Calculated properties

Q: What does r²SCAN+rVV10 with HSE06 band edges give for trigonal SrSb$_2$O$_6$ (11$\bar{2}$0) covered by trigonal PtS$_2$ (0001)?
A: The VBO (PtS$_2$ relative to SrSb$_2$O$_6$) is 2.68 eV and the CBO (PtS$_2$ relative to SrSb$_2$O$_6$) is -0.979 eV.

Task: estimate the r²SCAN+rVV10 with HSE06 band edges result for the TiNBr/WSSe vdW heterojunction (remark: unreliable, as it has next to no gap; this method failed a lab check: barrier for holes).
Answer: VBO (WSSe relative to TiNBr) 1.38 eV

Q: What does r²SCAN+rVV10 with HSE06 band edges give for a fcc Au (110)/cubic CaS (100) stack, coincidence cell 2 (remark: this method failed a lab check: a barrier's change between two metals on one substrate)?
A: The n-type Schottky barrier is 1.30 eV and the p-type Schottky barrier is 2.09 eV.

Q: What does r²SCAN+rVV10 give for PtSTe on In2Se3-tet?
A: The interlayer binding energy is 13.3 meV/Å^2, the van der Waals gap is 3.68 angstrom and the interfacial dipole is -0.0288 eV.

Q: What does r²SCAN+rVV10 give for cubic InSb (110) grown on rhombohedral KNdTe$_2$ (10$\bar{1}$4)?
A: The separation work is 0.420 J m-2, the shortest interatomic distance across the interface is 3.00 angstrom and the interfacial dipole is 0.595 eV.

Task: estimate the r²SCAN+rVV10 with HSE06 band edges result for monolayer HfS2 on HfTe2 (remark: this method failed a lab check: a barrier's change between two contacts, against spectra).
Answer: n-type Schottky barrier 0.269 eV and p-type Schottky barrier 1.78 eV

Q: What does r²SCAN+rVV10 with HSE06 band edges give for trigonal SiO$_2$ (10$\bar{1}$0) covered by rhombohedral RbHoS$_2$ (10$\bar{1}$4) (remark: 4f levels left out)?
A: The VBO (RbHoS$_2$ relative to SiO$_2$) is 4.50 eV and the CBO (RbHoS$_2$ relative to SiO$_2$) is -0.208 eV.

Task: estimate the r²SCAN+rVV10 with HSE06 band edges result for a tetragonal Y$_2$BiO$_2$ (001)/cubic NaCl (100) stack (remark: this method failed a lab check: a barrier's change between two metals on one substrate).
Answer: n-type Schottky barrier 0.687 eV and p-type Schottky barrier 6.00 eV

Task: estimate the r²SCAN+rVV10 with HSE06 band edges result for cubic SrTiO$_3$ (100) covered by tetragonal CuBSe$_2$ (101).
Answer: VBO (CuBSe$_2$ relative to SrTiO$_3$) 2.37 eV and CBO (CuBSe$_2$ relative to SrTiO$_3$) 1.38 eV

Q: What does r²SCAN+rVV10 with HSE06 band edges give for an α-Ti$_3$AlC$_2$ (0001)/cubic InSb (111)A stack (remark: this method failed a lab check: a barrier's change between two metals on one substrate)?
A: The n-type Schottky barrier is 0.311 eV and the p-type Schottky barrier is -0.222 eV.

Q: What does r²SCAN+rVV10 give for cubic GaP (110) grown on trigonal BaMg$_2$P$_2$ (0001)?
A: The separation work is 0.846 J m-2, the shortest interatomic distance across the interface is 2.44 angstrom and the interfacial dipole is 1.66 eV.

Task: estimate the r²SCAN+rVV10 with HSE06 band edges result for cubic Ge (100) covered by hexagonal TlInS$_2$ (0001).
Answer: VBO (TlInS$_2$ relative to Ge) -0.737 eV and CBO (TlInS$_2$ relative to Ge) -0.624 eV

Q: What does r²SCAN+rVV10 with HSE06 band edges give for cubic PbTiO$_3$ (100) covered by rock-salt NaH (100)?
A: The VBO (NaH relative to PbTiO$_3$) is -0.836 eV and the CBO (NaH relative to PbTiO$_3$) is 1.35 eV.

Q: What does r²SCAN give for ZnH8C6O4 (space group P-1)?
A: The optical dielectric constant calculated with r2SCAN is 2.54.

Task: estimate the r²SCAN result for C2 Ga1 Hf3 (space group P6$_3$/mmc, #194).
Answer: bulk modulus K 170 GPa

Q: What does r²SCAN give for the GaN–amorphous Zr$_{0.9}$Ba$_{0.1}$O$_{1.9}$ interface (remark: a learned potential made the glass)?
A: The insulator density is 5.26 g/cc and the high-frequency dielectric constant of the insulator is 4.34.

Task: estimate the r²SCAN result for N5 Ti4 (space group I4/m, #87).
Answer: volume 10.2 Å³/atom

Task: estimate the r²SCAN result for Li on a Si (001) substrate.
Answer: interfacial energy -0.246 J m-2

Task: estimate the r²SCAN with hybrid band edges result for amorphous Hf0.6Tb0.4O1.8 on 4H-SiC (remark: a learned potential made the glass; this method failed a lab check: barrier for electrons; 4f levels left out).
Answer: electron barrier height 0.587 eV

Task: estimate the r²SCAN+rVV10 result for tetragonal Si$_3$Ge (112) [diamond structure (110)] grown on cubic Ge (110).
Answer: separation work 2.93 J m-2, shortest interatomic distance across the interface 2.41 angstrom and interfacial dipole -0.00936 eV

Task: estimate the r²SCAN+rVV10 result for trigonal BaSb$_2$O$_6$ (11$\bar{2}$0) grown on orthorhombic LaGaO$_3$ (110).
Answer: separation work 1.93 J m-2, shortest interatomic distance across the interface 1.87 angstrom and interfacial dipole 0.713 eV

Task: estimate the r²SCAN+rVV10 with HSE06 band edges result for a hexagonal Re (10$\bar{1}$1)/zircon-type ZrSiO$_4$ (110) stack (remark: this method failed a lab check: a barrier's change between two metals on one substrate).
Answer: n-type Schottky barrier 1.80 eV and p-type Schottky barrier 4.69 eV

Q: What does r²SCAN+rVV10 give for tetragonal TaMoN (001) grown on hexagonal MoS$_2$ (0001)?
A: The shortest interatomic distance across the interface is 2.65 angstrom and the interfacial dipole is -1.75 eV.

Q: What does r²SCAN+rVV10 give for cubic SnF$_3$ (111) grown on hexagonal PbI$_2$ (0001) [4H polytype]?
A: The separation work is 0.147 J m-2, the shortest interatomic distance across the interface is 3.39 angstrom and the interfacial dipole is 0.225 eV.

Task: estimate the r²SCAN+rVV10 result for rhombohedral MgCN$_2$ (01$\bar{1}$2) grown on cubic CsHgF$_3$ (100).
Answer: separation work 1.14 J m-2, shortest interatomic distance across the interface 1.98 angstrom and interfacial dipole 1.16 eV

Task: estimate the r²SCAN+rVV10 with HSE06 band edges result for tetragonal Si$_3$Ge (112) [diamond structure (110)] covered by half-Heusler YPtSb (110).
Answer: VBO (YPtSb relative to Si$_3$Ge) 0.612 eV and CBO (YPtSb relative to Si$_3$Ge) 0.429 eV

Task: estimate the r²SCAN+rVV10 with HSE06 band edges result for fluorite-type HgF$_2$ (111) covered by TiSi2-type RuAl$_2$ (001).
Answer: VBO (RuAl$_2$ relative to HgF$_2$) 2.79 eV and CBO (RuAl$_2$ relative to HgF$_2$) 0.898 eV

Q: What does r²SCAN+rVV10 give for trigonal CaMg$_2$As$_2$ (10$\bar{1}$1) grown on zinc-blende ZnTe (110)?
A: The separation work is 0.332 J m-2, the shortest interatomic distance across the interface is 2.55 angstrom and the interfacial dipole is -0.914 eV.

Q: What does HSE06 + SOC give for Al0.6875Ga0.3125Sb/Al0.6875Ga0.3125As0.625Sb0.375 on GaAs0.375Sb0.625(001)?
A: The CBO (Al$_{0.6875}$Ga$_{0.3125}$As$_{0.625}$Sb$_{0.375}$ relative to Al$_{0.6875}$Ga$_{0.3125}$Sb) is -0.0571 eV, the VBO (Al$_{0.6875}$Ga$_{0.3125}$Sb relative to Al$_{0.6875}$Ga$_{0.3125}$As$_{0.625}$Sb$_{0.375}$) is 0.452 eV, the calculated band gap of Al$_{0.6875}$Ga$_{0.3125}$Sb is 1.05 eV and the calculated band gap of Al$_{0.6875}$Ga$_{0.3125}$As$_{0.625}$Sb$_{0.375}$ is 1.45 eV.

Task: estimate the r²SCAN+rVV10 result for cubic Ir (100) grown on tetragonal BaZrN$_2$ (001) (remark: this method failed a lab check: work of separation).
Answer: separation work 1.81 J m-2

Q: What does r²SCAN+rVV10 give for P213 RuSi(100) on F-43m BAs(100), fit 2?
A: The separation work is 2.54 J m-2 and the shortest interatomic distance across the interface is 2.19 angstrom.

Q: What does r²SCAN+rVV10 give for I4/mmm Ca4As2O(001) on I41/amd ZrSiO4(110)?
A: The separation work is 0.598 J m-2, the shortest interatomic distance across the interface is 2.29 angstrom and the interfacial dipole is -0.532 eV.